monoclinic HfTa₂TiN₂ (Pm) | optB88-vdW | DOS within ~0.2 eV of EF: 0.343 states/eV per atom